Ba$_{2}$ZnCdO$_{2}$Se$_{2}$ (Pm)
functional: DFT-PBE
remark: doubtful: the cell and its end members may not have kept one structure
mixing energy relative to BaZnOSe and BaCdOSe in the Pm structure: 9.782 meV atom⁻¹